Computed values

compound  space group  case  functional  result
ordered Sn0.25Ge0.25Si0.5O2  #6  at 2.5 GPa  DFT-PBE  d_max from Ge to its first coordination shell 1.933 Å; change in cell volume -1.097 %
ordered NiGe0.5Si0.5  #31  (010) biaxial strain, ε = -2%  DFT-PBE  d_max from Ge to its first coordination shell 2.779 Å; out-of-plane strain normal to (010) 2.341 %
PdNiGe2  #31  (001) biaxial strain, ε = -2.4%  DFT-PBEsol  d_max from Ge to its first coordination shell 2.818 Å; out-of-plane strain normal to (001) 3.097 %
Si2GeO6  #21  ε_[100] = +0.8%, uniaxial  DFT-PBE  d_max from Ge to its first coordination shell 1.745 Å; average lateral strain -0.280 %